Computed values

Calculations on Pb$_{7}$S$_{3}$Se$_{2}$Te$_{2}$ [P1] with HSE06 hybrid DFT yield a calculated widest band gap in the vicinity of the Fermi level of 0.919 eV and a calculated energy separation between the highest filled and lowest empty states of 0.919 eV.

Calculations on a (100)-oriented slab of GaIr$_{2}$Ta (~8 Å slab cut parallel to the {110} planes of the tetragonal parent structure) with r2SCAN meta-GGA yield a work function of 4.97 eV.

Calculations on Ti substituting for V (site 2 of 3) in V2Se3 [Cm] (1 in 12) with DFT (PBEsol) yield a D(E) averaged from about 0.4 eV below to about 0.4 eV above E$_{F}$ of 0.709 states/eV per atom, a total spin moment per cell of 0.000 μB and a maximum site-projected spin moment of 0.000 μB.

Calculations on a neutral C self-interstitial in ordered Si$_{1.5}$Ge$_{0.5}$C [Pmn2$_{1}$] (24-atom supercell) with DFT-LDA yield a D(E) averaged from about 0.4 eV below to about 0.4 eV above E$_{F}$ of 0.144 states/eV per atom.

Calculations on the (010) surface of YIr2B2 [Fddd] (9.2 Å film) with DFT (PBEsol) yield a work function of 4.68 eV.

With HSE12, we obtain for Al$_{2}$AsGa$_{2}$N$_{3}$ [P1] a D(E) averaged from about 0.4 eV below to about 0.4 eV above E$_{F}$ of 0.024 states/eV per atom.

Calculations on a sheet of Ga8Te3Se5 [Cm] (2 layers) with rVV10 (remark: doubtful) yield a valence band maximum below the vacuum level of 5.60 eV.

Calculations on the (001) surface of MgZrN2 [Pnma] (11.1 Å film) with HSE06 hybrid DFT yield a calculated lowest direct bandgap of 2.506 eV.